DFT results

At the DFT-LDA level, CaGa2(10-10) [P6_3/mmc] (thickness t = 11.7 Å) (remark: doubtful: the cells may differ in a second way, such as a distortion that only some of them made, so their differences needn't come from the stated change) shows a density of states within about 0.2 eV of the Fermi level of 0.601 states/eV per atom.
At the GGA-PBEsol level, CoPd2Ni(110) [Pmm2] (thickness t = 4.3 Å) shows a density of states within about 0.2 eV of the Fermi level of 1.254 states/eV per atom, a spin polarisation near the Fermi level of -69.52 % and a largest spin moment on one atom of 2.021 μB.
At the DFT-LDA level, an ultrathin sheet of VCrP2Se8 [C2] (2-layer-thick film) shows a density of states within about 0.2 eV of the Fermi level of 0.522 states/eV per atom, a spin polarisation near the Fermi level of 75.03 % and a largest spin moment on one atom of 3.038 μB.
At the GGA-PBEsol level, orthorhombic PtSi(100) (thickness t = 11.3 Å) shows a density of states within about 0.2 eV of the Fermi level of 0.288 states/eV per atom.